Calculated properties

luzonite-type Ga0.75Al0.25As, Au_Al center, chemically ordered alloy; hybrid DFT (HSE06) (remark: spin-orbit coupling matters here, and is left out; less sure for a partly filled d or f shell); double acceptor level (−1/−2) above E_v: 0.82 eV; double acceptor level (−1/−2) below E_c: 0.85 eV
disilicon dinitride oxide (Si2N2O) [Cmc2_1, #36], B_Si center, total magnetic moment 2 μB for q = +1 and 1 μB for q = 0; HSE06 + one-dimensional multiphonon theory (remark: the carrier changes its orbital on the way; such values missed their lab check badly, and real capture can be far faster); σ_p (direct multiphonon, 300 K, q = 0): 2.8e-16 cm²; σ_p (direct multiphonon, 150 K, q = 0): 3.1e-16 cm²; σ_p (direct multiphonon, 450 K, q = 0): 3.4e-16 cm²; direct multiphonon hole capture coefficient at 300 K for the defect in charge state 0: 2.2e-09 cm³/s; E_a(σ_p) near 300 K, q = 0 before capture: 0.01 eV